First-principles data

Within HSE06+D3(BJ), trigonal ZrTi2S5Se (P3m1, no. 156) is found to have a volume of 19.5 Å³/atom.
triclinic NaAgHgGeSSe3 (P1, no. 1) (+2% (010) biaxial strain) was studied in HSE06 hybrid DFT, where its volume equals 27.2 Å³/atom.